DFT results

Q: What does DFT-HSE06 give for HfC2 (P6/mmm)?
A: The density of states N(E) averaged over approximately EF ± 0.2 eV is 0.229 states/eV per atom and the average electron speed at the Fermi level is 10.25 10⁵ m/s.

Task: estimate the DFT-PBEsol result for CrBaF6 (R-3).
Answer: density of states N(E) averaged over approximately EF ± 0.2 eV 1.002 states/eV per atom, spin polarization near EF 100 %, C11 3.51 GPa, C12 -7.84 GPa, C13 -1.95 GPa and C33 12.49 GPa

Task: estimate the optB88-vdW result for Nb2HfN (P4/nmm).
Answer: density of states N(E) averaged over approximately EF ± 0.2 eV 0.830 states/eV per atom

Task: estimate the MS-PBEl result for Zr2Se (P63/mmc).
Answer: density of states N(E) averaged over approximately EF ± 0.2 eV 0.534 states/eV per atom

Task: estimate the OFR2 result for GaCuRhCa2 (Imm2).
Answer: density of states N(E) averaged over approximately EF ± 0.2 eV 0.490 states/eV per atom

Task: estimate the PBEsol+SOC result for Y3PSe2 (P-3m1) (same cell size and shape as Y3PS2).
Answer: density of states N(E) averaged over approximately EF ± 0.2 eV 0.382 states/eV per atom

Task: estimate the HISS result for AlGa4N3Sb2 (R3m) (remark: doubtful).
Answer: density of states N(E) averaged over approximately EF ± 0.2 eV 0.115 states/eV per atom

Q: What does DFT-HSE06 give for AlGa2Ti (I4/mmm)?
A: The density of states N(E) averaged over approximately EF ± 0.2 eV is 0.311 states/eV per atom, the average electron speed at the Fermi level is 6.447 10⁵ m/s, the VRH shear modulus G is 88.38 GPa, the Young's modulus (Voigt–Reuss–Hill average) is 210.4 GPa, the C11 is 216.6 GPa and the C12 is 82.32 GPa.

Task: estimate the OFR2 result for InPdSc (Cmcm).
Answer: density of states N(E) averaged over approximately EF ± 0.2 eV 0.486 states/eV per atom

Q: What does DFT-r2SCAN give for Ni3Ba (R-3m) (+1% uniaxial strain parallel to [0001])?
A: The density of states N(E) averaged over approximately EF ± 0.2 eV is 0.822 states/eV per atom, the average electron speed at the Fermi level is 3.152 10⁵ m/s, the strain energy per atom is 0.754 meV/atom and the axial stress under uniaxial loading (tensile positive) is 1.243 GPa.

Task: estimate the DFT (LDA) result for AlW (Cmcm).
Answer: density of states N(E) averaged over approximately EF ± 0.2 eV 0.607 states/eV per atom and average electron speed at the Fermi level 4.009 10⁵ m/s

Task: estimate the DFT (LDA) result for Sn2Al3RhZr3 (P-62m).
Answer: density of states N(E) averaged over approximately EF ± 0.2 eV 0.857 states/eV per atom